H-covered GaN(0001), neutral Al atom on Ga's site, H on three top atoms in four, 1.05 nm² cell | r²SCAN+rVV10 (remark: this method missed its lab check) | segregation energy from the fifth atomic layer to the top atomic layer (a covered site) (negative if favourable) 0.59 eV | segregation energy from the fifth atomic layer to the top atomic layer (a threefold site) (negative if favourable) 0.33 eV | segregation energy from the fifth atomic layer to the third atomic layer (negative if favourable) 0.01 eV